{"compound": "Hf3Zr2SSe9", "space_group": "P3m1", "method": "PET-OMat-S+D3(BJ) (machine-learned potential)", "elastic constant C44 [GPa]": 17.15, "VRH Poisson's ratio": 0.215}